MS-B86bl predicts that Y3TiB8 in P6/mmm (remark: doubtful: it includes the strain energy of another functional's geometry) has an energy relative to the composition-weighted average of YB2 and TiB2 in their P6/mmm forms of 67.72 meV atom⁻¹.
MS-B86bl predicts that YTiB4 in Pmmm (remark: doubtful: it includes the strain energy of another functional's geometry) has an energy relative to the composition-weighted average of YB2 and TiB2 in their P6/mmm forms of 92.74 meV atom⁻¹.